Calculated properties

InBSb2 (P-4m2) by PET-MAD-S 1.6 (machine-learned potential) -> ΔE$_{f}$ 0.29 eV/atom
NbTaHfC$_{3}$ (#99) by HSE -> ΔE$_{f}$ -0.83 eV/atom
Ba2AgAuSb2 (Pc) by r²SCAN -> ΔE$_{f}$ -0.96 eV/atom
MgZnPt2O6 (R3) by GGA-PBEsol -> ΔE$_{f}$ -1.17 eV/atom